When NaAgGa$_{2}$Te$_{4}$ (space group I-4, tetragonal) is calculated with AM05, the bulk modulus B is 33 GPa.
We ran MACE-MPA-0 (machine-learned potential) on Zr$_{2}$GeC (space group R3m, rhombohedral) and found that its bulk modulus B is 141 GPa.